We ran DFT (r2SCAN) on rhombohedral YRhIr$_2$Ga$_4$ (space group R$\bar{3}$m) and found that its nearest neighbours (Ir–Ga) is 2.55 Å, its nearest neighbours (Rh–Ga) is 2.56 Å and its nearest neighbours (Y–Ga) is 2.96 Å. We ran DFT (r2SCAN) on orthorhombic TbPdSn (space group Pnma) and found that its nearest neighbours (Pd–Sn) is 2.68 Å and its nearest neighbours (Tb–Pd) is 3.10 Å. When Sc5Se4 (space group I4/m) is calculated with DFT (r2SCAN), the nearest neighbours (Sc–Se) is 2.67 Å. When monoclinic Y$_6$InP$_2$S$_3$ (space group C2/m) is calculated with DFT (r2SCAN), the nearest neighbours (Y–S) is 2.75 Å, the nearest neighbours (Y–P) is 2.78 Å and the nearest neighbours (Y–In) is 2.94 Å.